Calculated properties

compound	symmetry	case	theory	remark	result
3-layer stack of α-In2Se3-type Ga2Se3 (fourfold side down) in AbBcA BcCaB CaAbC stacking	-	atomic planes listed from the bottom, A/B/C for anions and a/b/c for cations	DFT (LDA)	not checked against measurements; rough, as the gap is nearly or fully closed	VBM relative to the vacuum level above -6.175 eV; CBM vs. vacuum (top surface) -6.206 eV
clean (10-10) facet of GaN	-	ordered monolayer of the amine C12H27N (R-NH2 → RNH2*, R = dodecyl), 2.43 molecules/nm², 2 per cell	r²SCAN+rVV10 on rev-vdW-DF2 geometries	this kind of calculation missed its lab check; such changes were mostly too negative; protons moved, so the layer isn't quite the equation's product	WF shift vs. uncoated substrate (flat-band vacuum-level step) -0.85 eV
gas-phase protolysis MoO2(acac)2 + HN(CH3)2 → MoO2(N(CH3)2)(acac) + Hacac	-	Hacac: acetylacetone (enol), acac: acetylacetonate	transition-state theory with Eckart tunneling on ωB97M-V//ωB97X-D3(BJ)	this method missed its lab check on rates	log10 of the high-pressure-limit rate constant (cm³ molecule⁻¹ s⁻¹) at 100 °C -17.3; log10 of the high-pressure-limit rate constant (cm³ molecule⁻¹ s⁻¹) at 200 °C -16.9; log10 of the high-pressure-limit rate constant (cm³ molecule⁻¹ s⁻¹) at 300 °C -16.5; log10 of the high-pressure-limit rate constant (cm³ molecule⁻¹ s⁻¹) at 400 °C -16.3
clean tungsten (110) surface	-	ordered monolayer of the thiol C8H18S (R-SH → RS* + ½ H2, R = octyl)	rev-vdW-DF2	this kind of calculation missed its lab check	molecular areal density of lowest energy per molecule (candidates 3.54, 4.04 and 4.72) 3.54 molecules/nm²
amorphous oxide with a metal composition of In:Ga:Zn = 3:2:1	-	O atom (bonded to 3 In and 1 Zn; 3.37 Å from the defect) at an O vacancy holding one H (charge +1; as H on metal; the missing O was bonded to 1 In, 1 Ga and 2 Zn; nearest metals Ga at 1.9 Å, Zn at 2.3 Å, In at 2.5 Å, Zn at 2.6 Å and Ga at 3.2 Å)	HSE06 on r²SCAN geometries	such values missed their lab check; a learned potential made the glass; includes a lasting rearrangement of the glass	C_Q(¹⁷O) -2.57 MHz
amorphous In-Ga-Zn oxide (In:Ga:Zn = 1:3:2)	-	O atom (neighbours Ga at 1.83 Å (which has 4 O), Ga at 1.88 Å (4 O), Zn at 2.02 Å (4 O)), defect-free, quenched sample 5, 1 eV broadening, energy scale calibrated to ZnO's measured peak	r²SCAN with half a core hole	such values missed their lab check; a learned potential made the glass	oxygen K-edge XAS onset (0.25 Mb cross-section threshold) 532.70 eV; O K-edge XAS centroid (528–548 eV) 539.15 eV; energy position of peak 1 of 2 in the O K-edge X-ray absorption near-edge structure 537.7 eV; O K-edge XAS peak position (peak 2 of 2) 543.4 eV
rutile SnO2	P42/mnm	Cd on Sn's site, net spin 2 μB at charge 0 and 1 μB at charge -1	hybrid DFT (HSE06)	the carrier changes its orbital on the way; from an extrapolated curve; such barriers missed their lab check, and real ones can be far lower	ΔE_b for electron capture, q = 0 (classical, from potential energy curves along the configuration coordinate) 0.70 eV
amorphous oxide with a metal composition of In:Ga:Zn = 3:1:2	-	O atom (bonded to 1 In, 1 Ga and 1 Zn; 2.48 Å from the defect) at interstitial H (charge +1; as a hydroxyl; nearest metals Zn at 2.3 Å, Zn at 2.5 Å, Zn at 2.8 Å, Ga at 3.1 Å and Zn at 3.1 Å)	LAK on r²SCAN geometries	such values missed their lab check; a learned potential made the glass	C_Q(¹⁷O) 4.54 MHz
Hf (hafnium)	P63/mmc	B_i diffusion	r²SCAN+rVV10 on rescaled r²SCAN geometries	the same calculation in r2SCAN missed its lab check on diffusivities	activation energy for migration in the (001) plane neglecting zero-point energy 2.15 eV; diffusion barrier in the (001) plane with r2SCAN zero-point correction 2.11 eV
pristine Pt(111) surface	-	reaction GeH4 → GeH3* + H* (dissociative adsorption), slab model with a 1.07 nm² lateral cell	r²SCAN+rVV10	its electronic state is in doubt; other bonds change too	zero-point energy correction to the reaction energy from the separated reactants to the product -0.07 eV
MgO(100) surface without adsorbates	-	one impact of a neutral 5 eV H atom, incident along the normal, on a line that passes 1.09 Å from O at the top and 1.11 Å from Mg at the top, slab at 0 K	r²SCAN+rVV10 on r²SCAN geometries	not checked against measurements; one trajectory, not a mean	ΔE_lasting = E(relaxed slab with H) + E(whatever left it, at rest) − E(untouched slab) − E(free H) 0.42 eV
Al–O bond cleavage by H3PO4 in the aluminum silicate cluster model Al(OH)2(H2O)-OSi(OH)3 in aqueous solution	-	3 additional explicit water molecules, 1 M etchant, pathway in which the metal first binds the incoming group	LC-ωPBE-D3(BJ)/SMD//B3LYP-D4	this method missed its lab check; the change with temperature is unreliable; the metal has fewer neighbors than in many solids, so may react far more easily than its film; the metal may hold too few waters; ωB97M-V's barriers on metals are below measured ones; forms with a further bridge, which can be much lower, were left out	lg(k/s⁻¹) per bond from Eyring theory at 80 °C and c(etchant) = 1 mol/L 5.9; lg(k/s⁻¹) per bond from Eyring theory at 160 °C and c(etchant) = 1 mol/L 7.2
pristine (001) facet of C54-type TiSi2	-	surface Si atom (bonded to Si and 4 Ti, and to Hf of the adsorbate; 0.2 Å below the adsorbate-free surface's top heavy atom) beside intact adsorbed HfCp(NMe2)3, 0.64 nm⁻² coverage	r²SCAN ΔSCF on r²SCAN+rVV10 geometries	its lab check passed, but had no case like this; the thin slab distorts; the surface is metastable, as it has a lower form; partly dissociated, with a bond stretched by over 18%; at best metastable, as a reacted form is lower	Si 2p3/2 binding energy (referenced to the Fermi level, calibrated to one measured line) 99.09 eV; XPS chemical shift of Si 2p3/2 from the substrate component 0.12 eV; initial-state contribution to the Si 2p3/2 core-level shift relative to the substrate peak 0.14 eV; Si 2p3/2 final-state shift vs. the substrate line -0.02 eV
gas-phase dissociative ionization e⁻ + ScH(iPr)2 → Sc(iPr)2⁺ (rearranged) + H + 2 e⁻	-	-	B2GP-PLYP-D3(BJ)//ωB97X-D3(BJ)	not checked against measurements	thermodynamic energy threshold E_thr at 0 K 7.97 eV
free-standing (011) slab of antipolar orthorhombic (Pbca) HfO2 with 8 cation layers	-	Miller indices referred to a 10.0 × 5.2 × 5.0 Å cell, 6 H2O adsorbed per 72 Å² surface cell on each side	r²SCAN+rVV10	not checked against measurements	average bond length of 3-fold coordinated surface O 2.12 angstrom; average Bader charge of 3-fold coordinated surface O -1.31 e; mean surface M–(μ_1-OH) distance 2.07 angstrom; average Bader charge of surface OH bonded to 1 cation -0.69 e; average M–OH bond length for surface OH coordinated to 2 cations 2.16 angstrom; average Bader charge on surface OH groups coordinated to 2 metal atoms -0.69 e
CoSi (cobalt monosilicide)	P213	freestanding 0.76 nm thick membrane with (111) surface orientation, made, 12 atomic layers, inequivalent faces, top face Co-terminated and cut 0.71 Å above the next Si layer, ordered Cl overlayer of 3 atoms/nm² on the top face, T = 300 K, transport along [1-21]	DFT (r2SCAN)	not checked against measurements; magnetic here, unlike the bulk, perhaps spuriously; functionals differ widely on its moments	conductance per unit width in the ballistic limit (Fermi energy shifted by -0.2 eV) 1.68 G₀/nm; conductance per unit width in the ballistic limit (Fermi energy shifted by -0.1 eV) 1.40 G₀/nm; conductance per unit width in the ballistic limit (Fermi energy shifted by +0.1 eV) 1.40 G₀/nm; conductance per unit width in the ballistic limit (Fermi energy shifted by +0.2 eV) 2.05 G₀/nm